Relaxed structures from a DFT study of TiAl (P4/mmm); L10 structure, in uniaxial strain normal to (110)

They can include metastable forms, forms that only their symmetry keeps from distorting, and reference structures, such as a clean host or a free molecule. Many lattices were held, and may come from another functional.

The crystal (TiAl), relaxed in r2SCAN with its uniaxial tensile strain held at 1.2% and no other strain:
{"group": "Pmmm", "cell": {"a": 2.811, "b": 2.845, "c": 4.062}, "sites": [["Al", "1h", 0.5, 0.5, 0.5], ["Ti", "1a", 0, 0, 0]]}

The crystal (TiAl), relaxed in r2SCAN with its uniaxial tensile strain held at 3% and no other strain:
{"group": "Pmmm", "cell": {"a": 2.811, "b": 2.895, "c": 4.062}, "sites": [["Al", "1h", 0.5, 0.5, 0.5], ["Ti", "1a", 0, 0, 0]]}

The crystal (TiAl), relaxed in r2SCAN with its uniaxial tensile strain held at 6% and no other strain:
{"group": "Pmmm", "cell": {"a": 2.811, "b": 2.98, "c": 4.062}, "sites": [["Al", "1h", 0.5, 0.5, 0.5], ["Ti", "1a", 0, 0, 0]]}

The crystal (TiAl), relaxed in r2SCAN with its uniaxial tensile strain held at 9% and no other strain:
{"group": "Pmmm", "cell": {"a": 2.811, "b": 3.064, "c": 4.062}, "sites": [["Al", "1h", 0.5, 0.5, 0.5], ["Ti", "1a", 0, 0, 0]]}

The crystal (TiAl), relaxed in r2SCAN with its uniaxial tensile strain held at 12% and no other strain:
{"group": "Pmmm", "cell": {"a": 2.811, "b": 3.148, "c": 4.062}, "sites": [["Al", "1h", 0.5, 0.5, 0.5], ["Ti", "1a", 0, 0, 0]]}

The crystal (TiAl), relaxed in r2SCAN with its uniaxial tensile strain held at 15% and no other strain:
{"group": "Pmmm", "cell": {"a": 2.811, "b": 3.233, "c": 4.062}, "sites": [["Al", "1h", 0.5, 0.5, 0.5], ["Ti", "1a", 0, 0, 0]]}

The crystal (TiAl), relaxed in r2SCAN with its uniaxial tensile strain held at 18% and no other strain:
{"group": "Pmmm", "cell": {"a": 2.811, "b": 3.317, "c": 4.062}, "sites": [["Al", "1h", 0.5, 0.5, 0.5], ["Ti", "1a", 0, 0, 0]]}

The crystal (TiAl), relaxed in r2SCAN with its uniaxial tensile strain held at 21% and no other strain:
{"group": "Pmmm", "cell": {"a": 2.811, "b": 3.401, "c": 4.062}, "sites": [["Al", "1h", 0.5, 0.5, 0.5], ["Ti", "1a", 0, 0, 0]]}

The crystal (TiAl), relaxed in r2SCAN with its uniaxial tensile strain held at 24% and no other strain:
{"group": "Pmmm", "cell": {"a": 2.811, "b": 3.486, "c": 4.062}, "sites": [["Al", "1h", 0.5, 0.5, 0.5], ["Ti", "1a", 0, 0, 0]]}

The crystal (TiAl), relaxed in r2SCAN with its uniaxial tensile strain held at 27% and no other strain:
{"group": "Pmmm", "cell": {"a": 2.811, "b": 3.57, "c": 4.062}, "sites": [["Al", "1h", 0.5, 0.5, 0.5], ["Ti", "1a", 0, 0, 0]]}

The crystal (TiAl), relaxed in r2SCAN with its uniaxial tensile strain held at 30% and no other strain:
{"group": "Pmmm", "cell": {"a": 2.811, "b": 3.654, "c": 4.062}, "sites": [["Al", "1h", 0.5, 0.5, 0.5], ["Ti", "1a", 0, 0, 0]]}

The crystal (TiAl), relaxed in r2SCAN with its uniaxial tensile strain held at 33% and no other strain:
{"group": "Pmmm", "cell": {"a": 2.811, "b": 3.739, "c": 4.062}, "sites": [["Al", "1h", 0.5, 0.5, 0.5], ["Ti", "1a", 0, 0, 0]]}

The crystal (TiAl), relaxed in r2SCAN with its uniaxial tensile strain held at 36% and no other strain:
{"group": "Pmmm", "cell": {"a": 2.811, "b": 3.823, "c": 4.062}, "sites": [["Al", "1h", 0.5, 0.5, 0.5], ["Ti", "1a", 0, 0, 0]]}

The crystal (TiAl), relaxed in r2SCAN with its uniaxial tensile strain held at 39% and no other strain:
{"group": "Pmmm", "cell": {"a": 2.811, "b": 3.907, "c": 4.062}, "sites": [["Al", "1h", 0.5, 0.5, 0.5], ["Ti", "1a", 0, 0, 0]]}

The crystal (TiAl), relaxed in PBEsol with its uniaxial tensile strain held at 1.2% and no other strain:
{"group": "Pmmm", "cell": {"a": 2.796, "b": 2.83, "c": 4.04}, "sites": [["Al", "1h", 0.5, 0.5, 0.5], ["Ti", "1a", 0, 0, 0]]}

The crystal (TiAl), relaxed in PBEsol with its uniaxial tensile strain held at 3% and no other strain:
{"group": "Pmmm", "cell": {"a": 2.796, "b": 2.88, "c": 4.04}, "sites": [["Al", "1h", 0.5, 0.5, 0.5], ["Ti", "1a", 0, 0, 0]]}

The crystal (TiAl), relaxed in PBEsol with its uniaxial tensile strain held at 6% and no other strain:
{"group": "Pmmm", "cell": {"a": 2.796, "b": 2.964, "c": 4.04}, "sites": [["Al", "1h", 0.5, 0.5, 0.5], ["Ti", "1a", 0, 0, 0]]}

The crystal (TiAl), relaxed in PBEsol with its uniaxial tensile strain held at 9% and no other strain:
{"group": "Pmmm", "cell": {"a": 2.796, "b": 3.048, "c": 4.04}, "sites": [["Al", "1h", 0.5, 0.5, 0.5], ["Ti", "1a", 0, 0, 0]]}

The crystal (TiAl), relaxed in PBEsol with its uniaxial tensile strain held at 12% and no other strain:
{"group": "Pmmm", "cell": {"a": 2.796, "b": 3.132, "c": 4.04}, "sites": [["Al", "1h", 0.5, 0.5, 0.5], ["Ti", "1a", 0, 0, 0]]}

The crystal (TiAl), relaxed in PBEsol with its uniaxial tensile strain held at 15% and no other strain:
{"group": "Pmmm", "cell": {"a": 2.796, "b": 3.216, "c": 4.04}, "sites": [["Al", "1h", 0.5, 0.5, 0.5], ["Ti", "1a", 0, 0, 0]]}

The crystal (TiAl), relaxed in PBEsol with its uniaxial tensile strain held at 18% and no other strain:
{"group": "Pmmm", "cell": {"a": 2.796, "b": 3.3, "c": 4.04}, "sites": [["Al", "1h", 0.5, 0.5, 0.5], ["Ti", "1a", 0, 0, 0]]}

The crystal (TiAl), relaxed in PBEsol with its uniaxial tensile strain held at 21% and no other strain:
{"group": "Pmmm", "cell": {"a": 2.796, "b": 3.384, "c": 4.04}, "sites": [["Al", "1h", 0.5, 0.5, 0.5], ["Ti", "1a", 0, 0, 0]]}

The crystal (TiAl), relaxed in PBEsol with its uniaxial tensile strain held at 24% and no other strain:
{"group": "Pmmm", "cell": {"a": 2.796, "b": 3.468, "c": 4.04}, "sites": [["Al", "1h", 0.5, 0.5, 0.5], ["Ti", "1a", 0, 0, 0]]}

The crystal (TiAl), relaxed in PBEsol with its uniaxial tensile strain held at 27% and no other strain:
{"group": "Pmmm", "cell": {"a": 2.796, "b": 3.551, "c": 4.04}, "sites": [["Al", "1h", 0.5, 0.5, 0.5], ["Ti", "1a", 0, 0, 0]]}

The crystal (TiAl), relaxed in PBEsol with its uniaxial tensile strain held at 30% and no other strain:
{"group": "Pmmm", "cell": {"a": 2.796, "b": 3.635, "c": 4.04}, "sites": [["Al", "1h", 0.5, 0.5, 0.5], ["Ti", "1a", 0, 0, 0]]}

The crystal (TiAl), relaxed in PBEsol with its uniaxial tensile strain held at 33% and no other strain:
{"group": "Pmmm", "cell": {"a": 2.796, "b": 3.719, "c": 4.04}, "sites": [["Al", "1h", 0.5, 0.5, 0.5], ["Ti", "1a", 0, 0, 0]]}

The crystal (TiAl), relaxed in PBEsol with its uniaxial tensile strain held at 36% and no other strain:
{"group": "Pmmm", "cell": {"a": 2.796, "b": 3.803, "c": 4.04}, "sites": [["Al", "1h", 0.5, 0.5, 0.5], ["Ti", "1a", 0, 0, 0]]}

The crystal (TiAl), relaxed in PBEsol with its uniaxial tensile strain held at 39% and no other strain:
{"group": "Pmmm", "cell": {"a": 2.796, "b": 3.887, "c": 4.04}, "sites": [["Al", "1h", 0.5, 0.5, 0.5], ["Ti", "1a", 0, 0, 0]]}

The crystal (TiAl), relaxed in PBEsol with its uniaxial tensile strain held at 42% and no other strain:
{"group": "Pmmm", "cell": {"a": 2.796, "b": 3.971, "c": 4.04}, "sites": [["Al", "1h", 0.5, 0.5, 0.5], ["Ti", "1a", 0, 0, 0]]}

The crystal (TiAl), relaxed in PBEsol with its uniaxial tensile strain held at 45% and no other strain:
{"group": "Pmmm", "cell": {"a": 2.796, "b": 4.04, "c": 4.055}, "sites": [["Al", "1h", 0.5, 0.5, 0.5], ["Ti", "1a", 0, 0, 0]]}

The crystal (TiAl), relaxed in RPBE with its uniaxial tensile strain held at 1.2% and no other strain:
{"group": "Pmmm", "cell": {"a": 2.845, "b": 2.879, "c": 4.104}, "sites": [["Al", "1h", 0.5, 0.5, 0.5], ["Ti", "1a", 0, 0, 0]]}

The crystal (TiAl), relaxed in RPBE with its uniaxial tensile strain held at 3% and no other strain:
{"group": "Pmmm", "cell": {"a": 2.845, "b": 2.931, "c": 4.104}, "sites": [["Al", "1h", 0.5, 0.5, 0.5], ["Ti", "1a", 0, 0, 0]]}

The crystal (TiAl), relaxed in RPBE with its uniaxial tensile strain held at 6% and no other strain:
{"group": "Pmmm", "cell": {"a": 2.845, "b": 3.016, "c": 4.104}, "sites": [["Al", "1h", 0.5, 0.5, 0.5], ["Ti", "1a", 0, 0, 0]]}

The crystal (TiAl), relaxed in RPBE with its uniaxial tensile strain held at 9% and no other strain:
{"group": "Pmmm", "cell": {"a": 2.845, "b": 3.101, "c": 4.104}, "sites": [["Al", "1h", 0.5, 0.5, 0.5], ["Ti", "1a", 0, 0, 0]]}

The crystal (TiAl), relaxed in RPBE with its uniaxial tensile strain held at 12% and no other strain:
{"group": "Pmmm", "cell": {"a": 2.845, "b": 3.187, "c": 4.104}, "sites": [["Al", "1h", 0.5, 0.5, 0.5], ["Ti", "1a", 0, 0, 0]]}

The crystal (TiAl), relaxed in RPBE with its uniaxial tensile strain held at 15% and no other strain:
{"group": "Pmmm", "cell": {"a": 2.845, "b": 3.272, "c": 4.104}, "sites": [["Al", "1h", 0.5, 0.5, 0.5], ["Ti", "1a", 0, 0, 0]]}

The crystal (TiAl), relaxed in RPBE with its uniaxial tensile strain held at 18% and no other strain:
{"group": "Pmmm", "cell": {"a": 2.845, "b": 3.357, "c": 4.104}, "sites": [["Al", "1h", 0.5, 0.5, 0.5], ["Ti", "1a", 0, 0, 0]]}

The crystal (TiAl), relaxed in RPBE with its uniaxial tensile strain held at 21% and no other strain:
{"group": "Pmmm", "cell": {"a": 2.845, "b": 3.443, "c": 4.104}, "sites": [["Al", "1h", 0.5, 0.5, 0.5], ["Ti", "1a", 0, 0, 0]]}

The crystal (TiAl), relaxed in RPBE with its uniaxial tensile strain held at 24% and no other strain:
{"group": "Pmmm", "cell": {"a": 2.845, "b": 3.528, "c": 4.104}, "sites": [["Al", "1h", 0.5, 0.5, 0.5], ["Ti", "1a", 0, 0, 0]]}

The crystal (TiAl), relaxed in RPBE with its uniaxial tensile strain held at 27% and no other strain:
{"group": "Pmmm", "cell": {"a": 2.845, "b": 3.613, "c": 4.104}, "sites": [["Al", "1h", 0.5, 0.5, 0.5], ["Ti", "1a", 0, 0, 0]]}

The crystal (TiAl), relaxed in RPBE with its uniaxial tensile strain held at 30% and no other strain:
{"group": "Pmmm", "cell": {"a": 2.845, "b": 3.699, "c": 4.104}, "sites": [["Al", "1h", 0.5, 0.5, 0.5], ["Ti", "1a", 0, 0, 0]]}

The crystal (TiAl), relaxed in RPBE with its uniaxial tensile strain held at 33% and no other strain:
{"group": "Pmmm", "cell": {"a": 2.845, "b": 3.784, "c": 4.104}, "sites": [["Al", "1h", 0.5, 0.5, 0.5], ["Ti", "1a", 0, 0, 0]]}

The crystal (TiAl), relaxed in RPBE with its uniaxial tensile strain held at 36% and no other strain:
{"group": "Pmmm", "cell": {"a": 2.845, "b": 3.87, "c": 4.104}, "sites": [["Al", "1h", 0.5, 0.5, 0.5], ["Ti", "1a", 0, 0, 0]]}

The crystal (TiAl), relaxed in RPBE with its uniaxial tensile strain held at 39% and no other strain:
{"group": "Pmmm", "cell": {"a": 2.845, "b": 3.955, "c": 4.104}, "sites": [["Al", "1h", 0.5, 0.5, 0.5], ["Ti", "1a", 0, 0, 0]]}

The crystal (TiAl), relaxed in RPBE with its uniaxial tensile strain held at 42% and no other strain:
{"group": "Pmmm", "cell": {"a": 2.845, "b": 4.04, "c": 4.104}, "sites": [["Al", "1h", 0.5, 0.5, 0.5], ["Ti", "1a", 0, 0, 0]]}
